- freestanding HfO2 membrane with (100) faces and 6 cation layers, derived from the antipolar orthorhombic Pbca polymorph, hkl for a 10.0 × 5.2 × 5.0 Å cell, 1 O_ads (peroxo) per 26 Å² cell per side: HSE06 on r²SCAN+rVV10 geometries (remark: not checked against measurements; the k-mesh can miss a band edge) ionization energy averaged over both surfaces 8.19 eV, mean of the top- and bottom-surface EAs 2.61 eV, calculated band-gap energy (counting any surface states) 5.58 eV
- isolated slab with 6 metal-atom layers built from bulk P21/c ZrO2 in the (-101) orientation, nothing adsorbed on either face: r²SCAN+rVV10 (remark: the same calculation in HSE06 missed its lab check; the k-mesh can miss a band edge) mean bulk-based ionization potential (IP) of the top and bottom surfaces 6.77 eV
- a free-standing (111) film of 5 cation layers cut from polar orthorhombic (Pca21) Hf0.5Zr0.5O2, polar axis c, Hf and Zr in alternate planes, 1×2 cell, with 3 × (OH⁻ added on the positive face and H⁺ added on the negative face) per 91 Å² cell: one-shot HSE06 on r²SCAN+rVV10 orbitals and geometries (remark: not checked against measurements; sensitive to the arrangement of H; the k-mesh can miss a band edge) surface ionization energy at the positive end of the polarization 7.09 eV, IP (P⁻ surface) 6.30 eV, P+ surface electron affinity 1.98 eV, electron affinity χ of the negatively poled surface 1.18 eV, calculated band-gap energy (counting any surface states) 5.12 eV
- a free-standing (100) film of 4 cation layers cut from body-centred tetragonal (P42/mnm) GaN, indexed on a 5.5 × 5.5 × 3.2 Å cell, bare: one-shot HSE06 on r²SCAN+rVV10 orbitals and geometries (remark: this method missed its lab check; the k-mesh can miss a band edge) mean bulk-based ionization potential (IP) of the top and bottom surfaces 6.46 eV